AMSET without the carriers' screening of phonons (r2SCAN's bands fitted to HSE06's, with spin-orbit coupling) gives molybdenum sulfide selenide (MoSeS) in P-3m1 a POP share of the total electron scattering rate at 900 K (pure crystal) of 45 %, a ratio of the maximum n-type power factor along the best axis to the worst-axis power factor at the same carrier concentration (AMSET, 900 K) of 2.1, a maximum n-type power factor along the best axis at 900 K (AMSET) of 119.1 μW/(cm K²), an AMSET n-type conductivity at 900 K for n = 10¹⁹ cm⁻³ of 66 S/cm and a μ_e (n = 10¹⁹ cm⁻³, 900 K, AMSET) of 41 cm² V⁻¹ s⁻¹. AMSET without the carriers' screening of phonons (r2SCAN's bands fitted to HSE06's, with spin-orbit coupling) gives HgZnS2 in R3m a POP share of the total electron scattering rate at 900 K (pure crystal) of 96 %, a ratio of the maximum n-type power factor along the best axis to the worst-axis power factor at the same carrier concentration (AMSET, 900 K) of 1.1, a maximum n-type power factor along the best axis at 900 K (AMSET) of 4.1 μW/(cm K²), an AMSET n-type conductivity at 900 K for n = 10¹⁹ cm⁻³ of 78 S/cm and a μ_e (n = 10¹⁹ cm⁻³, 900 K, AMSET) of 48 cm² V⁻¹ s⁻¹. AMSET without the carriers' screening of phonons (r2SCAN's bands fitted to HSE06's, with spin-orbit coupling) predicts that MgSn(BO3)2 in R-3 has a POP share of the total electron scattering rate at 900 K (pure crystal) of 97 %, a ratio of the maximum n-type power factor along the best axis to the worst-axis power factor at the same carrier concentration (AMSET, 900 K) of 6.5, a maximum n-type power factor along the best axis at 900 K (AMSET) of 2.8 μW/(cm K²), an AMSET n-type conductivity at 900 K for n = 10¹⁹ cm⁻³ of 5 S/cm and a μ_e (n = 10¹⁹ cm⁻³, 900 K, AMSET) of 3 cm² V⁻¹ s⁻¹. AMSET without the carriers' screening of phonons (r2SCAN's bands fitted to HSE06's, with spin-orbit coupling) gives BaSe2S in P-421m a POP share of the total electron scattering rate at 900 K (pure crystal) of 98 %, a ratio of the maximum n-type power factor along the best axis to the worst-axis power factor at the same carrier concentration (AMSET, 900 K) of 1.4, a maximum n-type power factor along the best axis at 900 K (AMSET) of 5.1 μW/(cm K²), an AMSET n-type conductivity at 900 K for n = 10¹⁹ cm⁻³ of 7 S/cm and a μ_e (n = 10¹⁹ cm⁻³, 900 K, AMSET) of 5 cm² V⁻¹ s⁻¹. AMSET without the carriers' screening of phonons (r2SCAN's bands fitted to HSE06's, with spin-orbit coupling) predicts that mercury indium sulfide (HgIn2S4) in Fd-3m has a POP share of the total electron scattering rate at 900 K (pure crystal) of 97 %, a ratio of the maximum n-type power factor along the best axis to the worst-axis power factor at the same carrier concentration (AMSET, 900 K) of 1.0, a maximum n-type power factor along the best axis at 900 K (AMSET) of 3.8 μW/(cm K²), an AMSET n-type conductivity at 900 K for n = 10¹⁹ cm⁻³ of 114 S/cm and a μ_e (n = 10¹⁹ cm⁻³, 900 K, AMSET) of 71 cm² V⁻¹ s⁻¹. AMSET without the carriers' screening of phonons (r2SCAN's bands fitted to HSE06's, with spin-orbit coupling) predicts that Mg2SeS in P-4m2 has a POP share of the total electron scattering rate at 900 K (pure crystal) of 96 %, a ratio of the maximum n-type power factor along the best axis to the worst-axis power factor at the same carrier concentration (AMSET, 900 K) of 1.2, a maximum n-type power factor along the best axis at 900 K (AMSET) of 4.9 μW/(cm K²), an AMSET n-type conductivity at 900 K for n = 10¹⁹ cm⁻³ of 33 S/cm and a μ_e (n = 10¹⁹ cm⁻³, 900 K, AMSET) of 21 cm² V⁻¹ s⁻¹. AMSET without the carriers' screening of phonons (r2SCAN's bands fitted to HSE06's, with spin-orbit coupling) gives SnGeO3 in R-3 a POP share of the total electron scattering rate at 900 K (pure crystal) of 83 %, a ratio of the maximum n-type power factor along the best axis to the worst-axis power factor at the same carrier concentration (AMSET, 900 K) of 5.3, a maximum n-type power factor along the best axis at 900 K (AMSET) of 11.1 μW/(cm K²), an AMSET n-type conductivity at 900 K for n = 10¹⁹ cm⁻³ of 5 S/cm and a μ_e (n = 10¹⁹ cm⁻³, 900 K, AMSET) of 3 cm² V⁻¹ s⁻¹. AMSET without the carriers' screening of phonons (r2SCAN's bands fitted to HSE06's, with spin-orbit coupling) gives trirutile zinc antimonate a POP share of the total electron scattering rate at 900 K (pure crystal) of 98 %, a ratio of the maximum n-type power factor along the best axis to the worst-axis power factor at the same carrier concentration (AMSET, 900 K) of 1.2, a maximum n-type power factor along the best axis at 900 K (AMSET) of 3.1 μW/(cm K²), an AMSET n-type conductivity at 900 K for n = 10¹⁹ cm⁻³ of 29 S/cm and a μ_e (n = 10¹⁹ cm⁻³, 900 K, AMSET) of 18 cm² V⁻¹ s⁻¹. AMSET without the carriers' screening of phonons (r2SCAN's bands fitted to HSE06's, with spin-orbit coupling) predicts that MgZnSeS in P3m1 has a POP share of the total electron scattering rate at 900 K (pure crystal) of 96 %, a ratio of the maximum n-type power factor along the best axis to the worst-axis power factor at the same carrier concentration (AMSET, 900 K) of 1.4, a maximum n-type power factor along the best axis at 900 K (AMSET) of 4.4 μW/(cm K²), an AMSET n-type conductivity at 900 K for n = 10¹⁹ cm⁻³ of 63 S/cm and a μ_e (n = 10¹⁹ cm⁻³, 900 K, AMSET) of 39 cm² V⁻¹ s⁻¹. AMSET without the carriers' screening of phonons (r2SCAN's bands fitted to HSE06's, with spin-orbit coupling) predicts that chalcopyrite zinc germanium phosphide in I-42d has a POP share of the total electron scattering rate at 900 K (pure crystal) of 89 %, a ratio of the maximum n-type power factor along the best axis to the worst-axis power factor at the same carrier concentration (AMSET, 900 K) of 1.2, a maximum n-type power factor along the best axis at 900 K (AMSET) of 88.2 μW/(cm K²), an AMSET n-type conductivity at 900 K for n = 10¹⁹ cm⁻³ of 104 S/cm and a μ_e (n = 10¹⁹ cm⁻³, 900 K, AMSET) of 65 cm² V⁻¹ s⁻¹. r²SCAN gives ScVO2(SeO3)2 in P21/c (temperature: 900, carriers: electrons, doping: 19) a POP share of the total electron scattering rate at 900 K (pure crystal) of 44 %, an inverse electron lifetime due to polar phonons in the impurity-free crystal at 900 K of 240.0 per ps, a conduction-band deformation potential of 0.8 eV, an electronic contribution to the dielectric constant as entered in AMSET of 3.6, a zero-frequency dielectric constant ε(0) given to AMSET of 8.8 and a polar phonon effective energy ħω_eff of 61 meV. AMSET without the carriers' screening of phonons (r2SCAN's bands fitted to HSE06's, with spin-orbit coupling) gives Ag2BiO3 in Pnn2 a POP share of the total electron scattering rate at 900 K (pure crystal) of 73 %, a ratio of the maximum n-type power factor along the best axis to the worst-axis power factor at the same carrier concentration (AMSET, 900 K) of 1.7, a maximum n-type power factor along the best axis at 900 K (AMSET) of 1.7 μW/(cm K²), an AMSET n-type conductivity at 900 K for n = 10¹⁹ cm⁻³ of 1 S/cm and a μ_e (n = 10¹⁹ cm⁻³, 900 K, AMSET) of 0.0 cm² V⁻¹ s⁻¹.